First-principles data

amorphous SiO2 with a methylated surface, used as a model of SiOCH, having 2.8 Si-CH3 and 1.4 OH per square nanometer, reaction O-H* + Ru(dmbd)(CO)3 → O-Ru(CO)3(dmbd·H)* (Ru(dmbd)(CO)3 = tricarbonyl(2,3-dimethylbutadiene)ruthenium) at a full inhibitor layer of bis(dimethylamino)dimethylsilane (bound by SiMe2(NMe2)2 + H* → SiC4H12N* + C2H7N; 0.7 per nm²), supercell area of 1.45 nm² | optB88-vdW//r2SCAN+rVV10 (remark: not checked against measurements; one patch of a glass that a learned potential made; the slab may have a lower form) | transition-state energy relative to the separated reactants: 2.38 eV | activation energy from the adsorbed state: 3.21 eV | ETS(inhibited) − ETS(uninhibited), each at its best site: 2.09 eV | adsorbed-product state energy with respect to the isolated reactants: 1.64 eV
pristine Ru(0001), reaction Hf(NEtMe)4 → Hf(NEtMe)3* + NEtMe* (Hf(NEtMe)4 = tetrakis(ethylmethylamido)hafnium) at a full inhibitor layer of bis(dimethylamino)dimethylsilane (bound by SiMe2(NMe2)2 → SiC6H17N2* + ½ H2; 1.9 per nm²), less one molecule per cell,, supercell area of 1.57 nm² | r2SCAN+rVV10 (remark: not checked against measurements; an unconfirmed saddle) | transition-state energy relative to the separated reactants: -0.18 eV | activation energy from the adsorbed state: 1.25 eV | ETS(inhibited) − ETS(uninhibited), each at its best site: 2.91 eV
amorphous Si3N4 with 4.3 NH2 and 4.3 NH per nm², reaction [C5HF6O2]* + HfCp(NMe2)3 → NMe2* + [C5HF6O2]Hf(C5H5)(NMe2)2 (HfCp(NMe2)3 = (cyclopentadienyl)tris(dimethylamido)hafnium) at a full inhibitor layer of hexafluoroacetylacetone (enol) (bound by Hhfac + NH2* → C5HO2F6* + NH3; 1.7 per nm²), less one molecule per cell,, 1.16 nm² cell | HSE06-D3(BJ)//r2SCAN+rVV10 (remark: not checked against measurements; a higher saddle may lie on the way; from a constrained structure, not a true saddle; its edge-sharing tetrahedra may be unusually reactive; one patch of a glass that a learned potential made; other bonds change too; the slab has a lower form) | transition-state energy relative to the separated reactants: 1.25 eV | activation energy from the adsorbed state: 2.39 eV
a-Al2O3 slab with 7.2 surface OH per nm², reaction O-H* + MoCl5 → O-MoCl4* + HCl at a full inhibitor layer of isopropanol (bound by iPrOH + OH* → C3H7O* + H2O; 3.6 per nm²), less one molecule per cell,, supercell area of 1.11 nm² | optB88-vdW//r2SCAN+rVV10 (remark: not checked against measurements; one patch of a glass that a learned potential made; the slab has a lower form) | transition-state energy relative to the separated reactants: -0.37 eV | activation energy from the adsorbed state: 0.74 eV | ETS(inhibited) − ETS(uninhibited), each at its best site: 0.86 eV | adsorbed-product state energy with respect to the isolated reactants: -1.06 eV | reaction energy including product desorption, relative to the separated reactants: -0.85 eV
pristine W(110), reaction Hf(MeCp)2Me(OMe) → C14H19HfO* + H* (by C-H scission; Hf(MeCp)2Me(OMe) = methoxo(methyl)bis(methylcyclopentadienyl)hafnium) at a full inhibitor layer of pyridine (bound by pyridine → C5H4N* + ½ H2; 4.7 per nm²), less one molecule per cell,, supercell area of 1.48 nm² | optB88-vdW//r2SCAN+rVV10 (remark: not checked against measurements; the reference layer relaxed to a lower form) | transition-state energy relative to the separated reactants: 0.66 eV | activation energy from the adsorbed state: 1.73 eV | ETS(inhibited) − ETS(uninhibited), each at its best site: 2.90 eV
a-HfO2 slab with 6.7 surface OH per nm², reaction O-H* + Hf(MeCp)2Me(OMe) → O-Hf(MeCp)2(OMe)* + CH4 (Hf(MeCp)2Me(OMe) = methoxo(methyl)bis(methylcyclopentadienyl)hafnium) at a full inhibitor layer of (dimethylamino)trimethylsilane (bound by SiMe3(NMe2) + H* → SiC3H9* + C2H7N; 2.5 per nm²), less one molecule per cell,, supercell area of 1.19 nm² | rev-vdW-DF2//r2SCAN+rVV10 (remark: not checked against measurements; a spectator ligand has slipped on or left its metal; an unconfirmed saddle; one patch of a glass that a learned potential made) | transition-state energy relative to the separated reactants: 0.65 eV | activation energy from the adsorbed state: 1.60 eV | ETS(inhibited) − ETS(uninhibited), each at its best site: 1.05 eV